With SevenNet-0 (machine-learned potential), we obtain for the monoclinic InAlO3 (001) surface (space group C2/m, No. 12) (11.7 Å film) a surface formation energy of 1.31 J m⁻².

Calculations on the trigonal SnGe2SeTe2 (010) surface (space group P3m1, No. 156) (6.3 Å film) with PET-MAD-S 1.6 (machine-learned potential) yield a surface formation energy of 0.44 J m⁻².

With PET-OMat-S (machine-learned potential), we obtain for the hexagonal InVC2 (10-10) surface (space group P6_3mc, No. 186) (14.8 Å film) a surface formation energy of 1.39 J m⁻².

Calculations on the cubic BaPtSi (001) surface (space group P2_13, No. 198) (13.3 Å film) with CHGNet 0.3.0 (machine-learned potential) yield a surface formation energy of 0.48 J m⁻².

Calculations on the delafossite CuRhO2 (10-10) surface (space group R-3m, No. 166) (5.3 Å film) with SCAN (remark: doubtful: it includes the strain energy of another functional's geometry) yield a surface formation energy of 1.94 J m⁻².

With DFT (PBEsol), we obtain for the rhombohedral NaCrSe2 (11-20) surface (space group R-3m, No. 166) (5.6 Å film) a surface formation energy of 0.76 J m⁻².

With DFT (PBEsol), we obtain for the trigonal ordered In0.5Al0.5P (11-20) surface (space group P3m1, No. 156) (14.0 Å film) a surface formation energy of 0.70 J m⁻².

Calculations on the trigonal NiZnGaBi (11-20) surface (space group P3m1, No. 156) (8.1 Å film) with DFT-LDA yield a surface formation energy of 0.87 J m⁻².